Within r²SCAN+rVV10 with HSE06 band edges, Sc(0001)/Ga2O3(100) (β-gallia type) is found to have an electron barrier height of -0.12 eV. Within r²SCAN+rVV10 with HSE06 band edges, Cr(110)/HfO2(100) (polar orthorhombic hafnia type) is found to have an electron barrier height of 1.84 eV.